| crystal | symmetry | theory | remark | formation energy from the elements [eV atom⁻¹] |
|---|---|---|---|---|
| GeTa<sub>2</sub>C<sub>2</sub>Sn | P3m1 | SCAN | doubtful: it includes the strain energy of another functional's geometry | 0.39 |